When the gas-phase reaction Hf(MeCp)2(CH3)2 + cyclo[NHSiH2NHSiH2] → Hf(NHSiH2NHSiH2CH3)(MeCp)2(CH3) (second reactant: a molecular model of a silazane ring of two Si; surface modeled: silicon nitride) is calculated with ωB97X-D3(BJ), the Hirshfeld charge on Hf in the product is 0.55 e and the Hirshfeld charge of the reaction-site Si atom in the product is 0.36 e.